DFT results

[r2SCAN meta-GGA] monoclinic Bi3InSe6 in #11 (remark: doubtful: it includes the strain energy of another functional's geometry): formation enthalpy = -0.40 eV per atom